First-principles data

Compound; Case; Theory; Remark; Gibbs energy of the ninth transition state relative to the separated reactants (Ge-O forms, O-O breaks and 3 H transfers, 25 °C) [kJ/mol]; Gibbs energy of the product complex relative to the separated reactants (25 °C) [kJ/mol]
Ge-Si oxidation in Ge(OH)3-SiH3 (cluster model for SiGe) by peroxyethanoic acid with added HF, aqueous; 3 further explicit waters, etchant at 1 mol/L, its parts already together, multistep oxidation; ωB97M-V/C-PCM//B3LYP-D4; this method missed its lab check; 28.8; -457.3